We ran PBEsol on orthorhombic SnZn$_4$Se$_5$ (space group No. 44) and found that its calculated E$_g$^dir is 1.041 eV.
We ran TPSSh on Al8NP7 (space group P-4m2) (at 3 GPa) and found that its calculated E$_g$^dir is 1.543 eV.